compound & symmetry & system & method & remark & result \\
\hline
SnHg$_{2}$ZnS$_{4}$ & I$\bar{4}$2m & - & PBEsol & - & static dielectric constant κ 19 \\
HfTaNbC$_{3}$ & Imm2 & - & r2SCAN+D3(BJ) & - & density of states within about 0.2 eV of the Fermi energy 0.279 states/eV per atom \\
CoAgGaSe$_{2}$S & P1 & - & PBEsol & not the ground state & density of states within about 0.4 eV of the Fermi energy 0.539 states/eV per atom; DOS spin polarization near E$_{F}$ -28.35 %; maximum local spin moment 1.701 Bohr magnetons \\
AuGeAs2 & C2/m & at 20 GPa & HSE06 & - & V/N 17 Å3/atom \\